First-principles data

Within rev-vdW-DF2, C2H5* → C2H4* + H* on Rh(111) (remark: not checked against measurements) is found to have a ΔE of reaction with adsorbates at infinite separation of -0.37 eV.